gaseous RhCp(CO)(OH2), name: aqua(carbonyl)(cyclopentadienyl)rhodium / binary-encounter-Bethe (BEB) theory on Hartree-Fock orbitals with an ωB97M-V threshold (remark: not checked against measurements; Hartree-Fock's electronic state may differ from DFT's) / total electron-impact ionization cross section Q_ion(8 eV): 0.413 Å² / total electron-impact ionization cross section Q_ion(10 eV): 1.13 Å² / total electron-impact ionization cross section Q_ion(12 eV): 2.31 Å² / total electron-impact ionization cross section Q_ion(15 eV): 4.27 Å² / total electron-impact ionization cross section Q_ion(20 eV): 8.22 Å² / total electron-impact ionization cross section Q_ion(30 eV): 14.6 Å²
gaseous W(CO)4(CNMe), name: tetracarbonyl(methyl isocyanide)tungsten / binary-encounter-Bethe (BEB) theory on Hartree-Fock orbitals with an ωB97M-V threshold (remark: not checked against measurements; its ionization threshold is unsure; Hartree-Fock's electronic state may differ from DFT's) / total electron-impact ionization cross section Q_ion(8 eV): 0.381 Å² / total electron-impact ionization cross section Q_ion(10 eV): 1.78 Å² / total electron-impact ionization cross section Q_ion(12 eV): 3.02 Å² / total electron-impact ionization cross section Q_ion(15 eV): 4.58 Å² / total electron-impact ionization cross section Q_ion(20 eV): 8.14 Å² / total electron-impact ionization cross section Q_ion(30 eV): 14.8 Å²
gaseous TaMe2, name: dimethyltantalum / binary-encounter-Bethe (BEB) theory on Hartree-Fock orbitals with an ωB97M-V threshold (remark: not checked against measurements; Hartree-Fock's electronic state may differ from DFT's) / total electron-impact ionization cross section Q_ion(8 eV): 0.298 Å² / total electron-impact ionization cross section Q_ion(10 eV): 1.16 Å² / total electron-impact ionization cross section Q_ion(12 eV): 2.11 Å² / total electron-impact ionization cross section Q_ion(15 eV): 3.63 Å² / total electron-impact ionization cross section Q_ion(20 eV): 6.48 Å² / total electron-impact ionization cross section Q_ion(30 eV): 9.85 Å²
gaseous AlMePh, name: methyl(phenyl)aluminium / binary-encounter-Bethe (BEB) theory on Hartree-Fock orbitals with an ωB97M-V threshold (remark: not checked against measurements) / total electron-impact ionization cross section Q_ion(8 eV): 0.308 Å² / total electron-impact ionization cross section Q_ion(10 eV): 0.965 Å² / total electron-impact ionization cross section Q_ion(12 eV): 2.15 Å² / total electron-impact ionization cross section Q_ion(15 eV): 4.20 Å² / total electron-impact ionization cross section Q_ion(20 eV): 8.30 Å² / total electron-impact ionization cross section Q_ion(30 eV): 14.0 Å²
gaseous Ru(CO), name: carbonylruthenium / binary-encounter-Bethe (BEB) theory on Hartree-Fock orbitals with an ωB97M-V threshold (remark: not checked against measurements; Hartree-Fock's electronic state may differ from DFT's) / total electron-impact ionization cross section Q_ion(8 eV): 0.0301 Å² / total electron-impact ionization cross section Q_ion(10 eV): 0.507 Å² / total electron-impact ionization cross section Q_ion(12 eV): 1.36 Å² / total electron-impact ionization cross section Q_ion(15 eV): 2.54 Å² / total electron-impact ionization cross section Q_ion(20 eV): 4.37 Å² / total electron-impact ionization cross section Q_ion(30 eV): 6.89 Å²
gaseous Fe(CO)4(CNMe), name: tetracarbonyl(methyl isocyanide)iron / binary-encounter-Bethe (BEB) theory on Hartree-Fock orbitals with an ωB97M-V threshold (remark: not checked against measurements; its ionization threshold is unsure; Hartree-Fock's electronic state may differ from DFT's) / total electron-impact ionization cross section Q_ion(8 eV): 0.133 Å² / total electron-impact ionization cross section Q_ion(10 eV): 0.584 Å² / total electron-impact ionization cross section Q_ion(12 eV): 0.997 Å² / total electron-impact ionization cross section Q_ion(15 eV): 1.73 Å² / total electron-impact ionization cross section Q_ion(20 eV): 4.26 Å² / total electron-impact ionization cross section Q_ion(30 eV): 10.2 Å²
gaseous RuH(PF3)2, name: hydridobis(trifluorophosphine)ruthenium / binary-encounter-Bethe (BEB) theory on Hartree-Fock orbitals with an ωB97M-V threshold (remark: not checked against measurements; Hartree-Fock's electronic state may differ from DFT's) / total electron-impact ionization cross section Q_ion(8 eV): 0.0256 Å² / total electron-impact ionization cross section Q_ion(10 eV): 0.212 Å² / total electron-impact ionization cross section Q_ion(12 eV): 0.503 Å² / total electron-impact ionization cross section Q_ion(15 eV): 1.49 Å² / total electron-impact ionization cross section Q_ion(20 eV): 3.47 Å² / total electron-impact ionization cross section Q_ion(30 eV): 8.04 Å²
gaseous LuBr, name: lutetium monobromide / binary-encounter-Bethe (BEB) theory on Hartree-Fock orbitals with an ωB97M-V threshold (remark: not checked against measurements; Hartree-Fock's electronic state may differ from DFT's) / total electron-impact ionization cross section Q_ion(8 eV): 0.310 Å² / total electron-impact ionization cross section Q_ion(10 eV): 1.12 Å² / total electron-impact ionization cross section Q_ion(12 eV): 2.00 Å² / total electron-impact ionization cross section Q_ion(15 eV): 3.79 Å² / total electron-impact ionization cross section Q_ion(20 eV): 5.93 Å² / total electron-impact ionization cross section Q_ion(30 eV): 8.03 Å²